Calculated properties

B2 iron rhodium (Pm-3m, #221), (110)-oriented surface, film thickness 8.5 Å by PBE -> vacuum work function 4.8 eV
ordered WS0.5Se1.5 (P3m1, #156), neutral vacant tungsten site (Va_W) (next to 3 S and 3 Se), periodic cell with 24 atoms by r²SCAN (remark: doubtful: the moment doesn't fit the electron count, so bands are partly filled on this k-mesh) -> net spin magnetisation per cell 1.089 Bohr magnetons, maximum site-projected spin moment 0.174 Bohr magnetons
scandium monophosphide (ScP) (P6_3/mmc, #194), (11-20)-oriented surface, film thickness 5.5 Å by r²SCAN -> electron affinity (EA) 4.2 eV
B2Te5 (I4/m, #87), (100)-oriented surface, film thickness 11.5 Å by PBEsol+D3(BJ) (remark: doubtful: it includes the strain energy of another functional's geometry) -> γ_surf 0.6 J/m²